Q: What does LDA on r²SCAN+rVV10 geometries give for a vacuum-separated Hf0.5Zr0.5O2 (001) slab containing 6 cation planes and constructed from the antipolar orthorhombic structure (space group Pbca) (Miller indices referred to a 10.0 × 5.2 × 5.1 Å cell, Hf and Zr alternating plane by plane, unpassivated, 2 La on Hf sites and 1 O vacancy per 53 Å² surface cell, dopants in the central layers) (remark: not checked against measurements; the doped film is only metastable)?
A: The ΔE_sol(La) (hex. La2O3 in, monoclinic HfO2 out) is 0.266 eV per La and the magnitude of the dopant-induced change in the vacuum potential step across the slab is 0.50 eV.